Computed values

According to r²SCAN on r²SCAN+rVV10 geometries, a surface Hf atom (bonded to 6 O, and to S of the adsorbate; 1.3 Å below the adsorbate-free surface's top heavy atom) beside reacted H2S (split into SH (on Hf) and H (on O)) on bare (-111) surface of monoclinic HfO2 (surface coverage 0.76 nm⁻²) (remark: other products may be lower) has a Bader charge on Hf in the ground state of 2.58 e and a QTAIM charge of Hf in the presence of the core hole, including the hole's charge of 2.67 e.